formula; symmetry; case; method; remark; result; expt.
SC16 aluminum arsenide; -; neutral V_As, 32 atoms/cell; PBE; doubtful; total magnetic moment per cell 0.999 μB; -
V2AlO4; I41/amd; neutral Al_V, 28 atoms/cell; r2SCAN; -; "total magnetic moment per cell 2.029 μB; maximum local spin moment 2.008 μB"; -
GaAlPSb; R3m; Ge_Sb (next to 1 Al and 3 Ga), sublattice concentration 1/8; PBE; -; mean density of states in a window of roughly ±0.4 eV centred on EF 0.086 states/eV per atom; -
scheelite hafnium germanate; -; Cl_O, sublattice concentration 1/16; PBEsol; doubtful; ΔE_sub 5.36 eV; -
Ga5PAs4; Cm; -; PBEsol; -; "calculated max. energy gap near EF 0.625 eV; calculated ε(lowest unoccupied) − ε(highest occupied) 0.625 eV"; GaP0.2As0.8 (alloy, F-43m): band gap = 1.65 eV (300 K, direct, electroreflectance)
Sc2Ni2Sn (100) surface; P4/mbm; 7.0 Å thick film; PBEsol; -; "average nearest-neighbor distance ⟨dNN⟩ 2.540 Å; film thickness measured between the outermost atomic centers 5.559 Å; closest atom–atom distance 2.451 Å"; -
NaHFCl (11-20) surface; R3m; 8.1 Å thick film; PBE0@PBE; -; IP 8.71 eV; -
Sn2GeSSe5; -; Sb_Sn (next to 2 S and 4 Se) in a sheet, sublattice concentration 1/6; r2SCAN; -; maximum local spin moment 0.091 μB; -
Sn2Ge2SSe3; Pm; sheet, 2 layers; PBE; doubtful; IP 4.71 eV; -
CoNiSi2; P21; (001) surface, 13.4 Å film; PBE; -; E_vac − EF 4.75 eV; -
strontium; Im-3m; Cs_Sr, doped with 12.5% cesium; r2SCAN; doubtful: the average over energy may be far from the value at the Fermi level itself, and can even change the other way; mean density of states in a window of roughly ±0.4 eV centred on EF 1.324 states/eV per atom; -
PbCdSe2; R-3m; -; PBEsol; -; "VRH shear modulus G 24.87 GPa; Young's modulus (Voigt–Reuss–Hill average) 65.94 GPa; elastic tensor component C11 94.70 GPa; elastic tensor component C12 46.43 GPa; elastic tensor component C13 49.52 GPa; elastic tensor component C33 87.53 GPa"; -
Be2Co4GaGe; R-3m; -; PET-OMat-S (machine-learned potential); -; incompressibility 199 GPa; -
PdNi; C2/m; -; EAM (force field); -; average volume per atom 13.1 Å3/atom; -
GaAl (100) surface; Aem2; 9.1 Å thick film; r2SCAN+D3(BJ); doubtful; mean density of states in a window of roughly ±0.2 eV centred on EF 0.196 states/eV per atom; -
NaLi3C2O6; C2/m; -; PBE; -; "mean electronic dielectric constant ε∞ 2.303; orientationally averaged refractive index in the long-wavelength limit 1.518"; -